Computed values

Within G0W0 with the Bethe-Salpeter equation (from r²SCAN), BaSr4O5 (C2/m) is found to have a theoretical optical gap by G0W0 and the Bethe-Salpeter equation of 4.60 eV, an energy of the lowest direct exciton by G0W0 and the Bethe-Salpeter equation of 4.65 eV and a theoretical binding energy of the exciton that the optical gap counts of 0.52 eV.

BaIn2P2 (P21/m) was studied in DFT-r2SCAN, where its electronic permittivity by r2SCAN equals 10.84.

Within DFT-HSE06, YBr2Cl (C2/m) is found to have a theoretical least direct gap of 5.04 eV.

SbAsTe3 (C2/m) was studied in the RPA on formation and cohesion (on r²SCAN's orbitals), where its cohesive energy by the RPA equals 2.48 eV per atom and its formation energy by the RPA equals -0.04 eV per atom.

SrCu3Mn4O12 (Im-3) was studied in r²SCAN+U, where its bulk modulus equals 217 GPa.

Within diffusion Monte Carlo on cohesion (with LDA's fixed nodes), Sr2(CN2)Br2 (C2/m) is found to have a cohesive energy by diffusion Monte Carlo of 5.00 eV per atom.

The (100) surface of Fe3Zn5 (Cmmm) was studied in DFT-r2SCAN, where its surface energy equals 1.70 J/m2.

Within DFT-r2SCAN, silicon diselenide (SiSe2) (Ibam) is found to have a density of 3.37 g/cm³, an energy above competing phases of 9 meV/atom and a cohesive energy of 3.76 eV/atom. In experiments on it, the density is 3.65 g/cm³. In experiments on SiSe2 (phase not stated), the cohesive energy is 3.61 eV per atom (heats of formation).

Ag2GaAlS4 (I-4) was studied in DFT-HSE06, where its volume equals 21.6 Å³/atom.

antimony pentoxide (Sb2O5) (C2/c) was studied in diffusion Monte Carlo on cohesion (with LDA's fixed nodes, against r²SCAN+rVV10), where its correction by diffusion Monte Carlo to the cohesive energy equals -0.07 eV per atom.

Within DFT-r2SCAN, Pt7Cu (Fm-3m) is found to have a bulk modulus of 261 GPa.

Zr2Ni2In (P4/mbm) was studied in PBEsol+DMFT at 600 K with a fixed double counting, paramagnetic, where its paramagnet's gap by DMFT equals 0.0 eV, its mass enhancement by DMFT equals 1.08, its electronic heat capacity coefficient γ by DMFT, per formula unit equals 7.8 mJ/(mol K²), its largest instantaneous local moment along one axis by DMFT equals 1.03 μB and its paramagnet's largest lasting local moment along one axis by DMFT equals 0.04 μB.